compound	symmetry	case	method	remark	result
CaMg₆VO₈	P4/mmm, No. 123	neutral vanadium on the magnesium site (site 2 of 3), 32-atom cell, from the pure elements	HSE06 hybrid DFT	doubtful: it includes the strain energy of another functional's geometry	defect formation enthalpy ΔHf 0.65 eV
Hf₂Ni₄ZnGa	-	(10-10)-oriented film, about 10 Å thick, with Pt for the outermost Ni	HSE06 hybrid DFT	-	E_vac − EF 4.11 eV
MgInBi	F-43m, No. 216	(110) surface, 7.4 Å film	r2SCAN meta-GGA	-	E_vac − EF 4.01 eV
Ga₅PAs₃Sb	Cm, No. 8	(010) surface, 8.1 Å film	DFT (PBEsol)	-	calculated lowest direct band-gap energy E_dir 1.055 eV